DFT results

## bismuth silicon oxide (Bi12SiO20) (space group I23), 300 K
r²SCAN results
lattice thermal conductivity: 0.85 W/m-K
lattice thermal conductivity κ_l in the absence of isotopic disorder: 0.86 W/m-K
lattice thermal conductivity at a grain size of 100 nm: 0.80 W/m-K
thermal diffusivity α (lattice only): 0.42 mm²/s
ρc_v: 2.05 MJ/(m³ K)
mode-heat-capacity-weighted average anharmonic linewidth as a percentage of frequency: 5.4

## LaGeS3 (space group P2_1/c)
r²SCAN results
rms displacement of S along the a axis at 298 K: 0.113 Å
b-axis RMS displacement of S at 298 K: 0.108 Å
r.m.s. amplitude of thermal vibration of S along the c-axis at T = 298 K: 0.110 Å

## SrAu3Ge (space group P4/nmm)
r²SCAN results
superconducting pairing gap: 0.74 meV
relative spread of the superconducting gap: 29 %
London penetration depth λ_L: 57 nm
coherence length ξ: 90 nm
electronic specific heat coefficient γ including electron-phonon enhancement: 12 mJ/(K² mol of formula units)
density of states at the Fermi level for both spins: 0.43 per eV per atom

## YBi(PO4)2 (space group I-4m2), 600 K
r²SCAN results
cubic anharmonic force as a percentage of the harmonic force at classical thermal displacements: 18
percentage share of four-phonon interactions in the scattering of heat-conducting phonons: 13
Wigner coherence term as a percentage of total κ_L: 12